Simulation summary

Formula; Space group; System; Method; Result
PbCu2CdTe3Se; Cm, #8; -; Boltzmann equation in r2SCAN+rVV10; "coherence fraction κC/(κP + κC) at 300 K from r2SCAN BTE calculations 2.70 %; mean phonon Γ/ω (r2SCAN+vdW, 300 K) 2.6 %"
La2ZnSnBi3; P-4m2; -; r2SCAN+rVV10; net spin moment 0.00 μ_B/atom
cesium lead bromide; Pnma, #62; -; a photodiode's simulation (drift-diffusion, with HSE06's gap and AMSET on r2SCAN's bands); "η × f_3dB 0.00 GHz; quantum efficiency η at λ = 670 nm 0.00 %"
ZrGeTe4; Cmc21, #36; -; vdW-DF3-opt2; ΔHf -0.52 eV per atom
Li4YAs2; R-3m, #166; (0001) slab; r2SCAN; work function Φ 1.97 eV
Pd2InTe; P21/c, #14; -; r2SCAN; "ratio of the two largest principal plasma energies (smaller/larger) 0.64; solar-weighted absorptance of a planar surface 44 %; visible light transmission (VLT) at 10 nm film thickness 27 %; plasmonic FOM (−Re ε/Im ε) at 633 nm 0.00; R(633 nm) 54 %; difference in %R between polarizations (λ = 633 nm) 15 points"
Mn3GaVSe8; R3m, #160; -; r2SCAN; "shear elastic modulus 20 GPa; Young's modulus of elasticity 54 GPa"
La2InSb4; P-4m2, #115; -; r2SCAN+rVV10; "hyperbolic bandwidth 0.00 eV; CIELAB chroma C*ab 5; L* value 72.7; a* value -3; CIELAB yellow-blue coordinate b* -5; lowest plasma energy Ep over electric-field directions 1.52 eV"
Ag3AsSe4; Pmn21, #31; (101) slab; r2SCAN+rVV10; surface energy γ 0.39 J/m^2
WCl4; C2/m; (31-2) surface; r2SCAN+rVV10; surface energy γ 0.25 J/m^2
Ag2CdSiSe4; I-4; -; HSE06; calculated electronic band gap 1.74 eV
arsenic pentaselenide; Fdd2, #43; -; r2SCAN+rVV10; calculated electronic band gap 1.80 eV